O2 Sn1 Zn1 (P3m1) was studied in PBE+D3(BJ), where its formation energy equals -1.18 eV per atom.
Within PBE+D3, strontium oxide (P6₃/mmc) (started as P63/mmc) is found to have a formation energy of -2.72 eV per atom. In experiments on SrO (Fm-3m), the formation enthalpy is -590.4 kJ/mol (298 K).
Al2 O6 Pb1 Zr1 (P4/mmm) was studied in DFT (PBEsol), where its formation energy equals -2.63 eV per atom.
Within DFT (PBEsol), In4 N5 Y1 (I4/mmm) is found to have a formation energy of -0.23 eV per atom.
As2 Pb1 Si1 (R3m) was studied in PBE+D3(BJ), where its formation energy equals 0.16 eV per atom.
PbSi3CGe3 (Pmm2) was studied in DFT (PBE) (remark: doubtful: it includes the strain energy of another functional's geometry), where its formation energy equals 0.30 eV per atom.
Within SevenNet-0+D3(BJ) (machine-learned potential), Ga2 Ge1 O7 Si1 (Cm) is found to have a formation energy of -2.10 eV per atom.
Within DFT (PBE), normal spinel cobalt gallate is found to have a formation energy of -1.53 eV per atom.
Ca1 O6 Ru2 Sr1 (Amm2) was studied in DFT (PBEsol), where its formation energy equals -1.90 eV per atom.
Within DFT (PBE), ilmenite-type sodium niobate (remark: doubtful: it includes the strain energy of another functional's geometry) is found to have a formation energy of -2.54 eV per atom. When NaNbO3 (Pbcm) is measured, the formation enthalpy is -1315.9 kJ/mol (298 K).
CdCuO2 (P21/m) was studied in DFT (PBE), where its formation energy equals -0.75 eV per atom.
Within DFT (PBE), Fe1 Ni4 O8 Y1 (F4̄3m) is found to have a formation energy of -1.27 eV per atom.
InGaAs2 (P3m1) was studied in PET-OMAD-S+D3(BJ) (machine-learned potential), where its formation energy equals -0.16 eV per atom.
Within r2SCAN meta-GGA, CuZnTlSb2 (Pmmm) (remark: doubtful: it includes the strain energy of another functional's geometry) is found to have a formation energy of 0.18 eV per atom.
Ba1 O6 Pt3 (Cmmm) was studied in DFT (PBEsol), where its formation energy equals -0.96 eV per atom.
Within revPBE, InMnF4 (P-43m) (remark: doubtful: it includes the strain energy of another functional's geometry) is found to have a formation energy of -2.13 eV per atom.
Within SevenNet-l3i5 (machine-learned potential), Hg2SSe (P4/nmm) is found to have a formation energy of -0.01 eV per atom.
Within PBE+D3, Mg1 O2 Sn1 (P4₂mc) (remark: doubtful: it includes the strain energy of another functional's geometry) is found to have a formation energy of -1.79 eV per atom.
Co11 Dy1 Ti1 (Imm2) was studied in DFT (PBE), where its formation energy equals -0.14 eV per atom.
rubidium tetrafluoroferrate(III) (P4/mmm) was studied in DFT-LDA (remark: doubtful: it includes the strain energy of another functional's geometry), where its formation energy equals -2.64 eV per atom.
La1 Nb1 S4 (I4̄m2) was studied in DFT (PBEsol), where its formation energy equals -1.17 eV per atom.
Co2FeZn (P4/mmm) was studied in DFT (PBEsol), where its formation energy equals -0.04 eV per atom.
Se4 Ti1 Zr1 (P3̄m1) was studied in DFT-LDA (remark: doubtful: it includes the strain energy of another functional's geometry), where its formation energy equals -1.23 eV per atom.
Within DFT (PBEsol), Co3 Ge1 Pt1 Si3 (R3) (remark: doubtful: it includes the strain energy of another functional's geometry) is found to have a formation energy of -0.51 eV per atom.